r²SCAN on HSE06 geometries predicts that Mn on Ga's site next to a vacancy of N in wurtzite GaN in P63mc (charge 0, spin 5/2, about Cs symmetry, nucleus: Ga with 4 N at 1.92 to 1.96 Å, 3.29 Å from the atom with the most spin, mean of 2 alike) has a quadrupole coupling eQVzz/h of ⁶⁹Ga of -7.37 MHz and a net spin on the atom (in its Voronoi cell) of 0.008 electrons.